Computed values

r²SCAN+rVV10 gives the reaction AlMe3 → AlMe2* + Me* (dissociative adsorption) on adsorbate-free Ag(111) (in-plane supercell area 1.15 nm²) a Al-C distance at the transition state (a bond that the reaction breaks) of 3.17 Å and a lower bound on the transition state's imaginary frequency of 45 cm-1.